Calculated properties

When an As monovacancy near the interface of HfO2-capped, Ga-terminated GaAs(001) (7.6 Å into the GaAs from interface 1, the upper cation-terminated (001) face of GaAs against HfO2, at a site bonded to 4 Ga) is calculated with hybrid DFT (HSE06) (remark: one site in one model), the M_tot (spin) for charge state +2 is 1 μB, the shortest Ga–Ga internuclear distance across the vacancy with defect charge q = +2 is 4.29 Å and the peak single-atom spin from Hirshfeld population analysis, on Ga, in the +2 charge state is 0.20 μB.

When Ru substituting for Si at the coherent interface of C54 TiSi2(001) with O-terminated α-quartz SiO2(0001) (one solute atom per 0.59 nm², matched at 1:1 surface cells, rotated by 0.1°, SiO2 strained by -2.9% and -3.4%, with a the shortest axis and c the longest) is calculated with RPBE (remark: not checked against measurements; an idealized interface, with no sites tried inside the SiO2), the solute segregation energy to the energetically preferred site from a substitutional site in bulk TiSi2 (negative if bound) is -1.76 eV.

When the reaction Hf(acac)3* + F* + Sn(acac)2(g) → Hf(acac)4* + SnF(acac)(g) at a top Hf atom (originally bonded to 6 F; already out on the surface, 6.3 Å from its lattice site) on fluorinated m-HfO2(-111) with 18.3 F/nm² (in a rebuilt form of the surface, 1.31 nm² cell) is calculated with rev-vdW-DF2//r²SCAN+rVV10 (remark: not checked against measurements; a state may be metastable; crowded by its periodic images; the surface has many rebuilt forms, and lower ones may exist; the surface is metastable, as it has a lower form), the reaction energy of the ligand's uptake is 0.53 eV.

We ran hybrid DFT (HSE06) on a substitutional Sb impurity at the Hf site in HfSiO4 (hafnium silicate) (I41/amd, tetragonal) (net spin 0 μB at charge +1 and 1 μB at charge 0) (remark: one charge is never the lowest (negative U); from an extrapolated curve; such barriers missed their lab check, and real ones can be far lower) and found that its classical barrier for electron capture at charge state +1 (configuration-coordinate diagram) is 1.17 eV.